Calculated properties

Compound, Functional, Hole barrier from the first layer into the second [eV], Calculated first layer's gap [eV], Calculated second layer's gap [eV]
Sr0.5Pb0.5Sn0.75Ti0.25O3/La0.5Bi0.5In0.5Lu0.5O3 heterostructure on Sr0.5Pb0.5Sn0.75Ti0.25O3(001), a dielectric-dependent hybrid+SOC, -0.251, 3.965, 4.126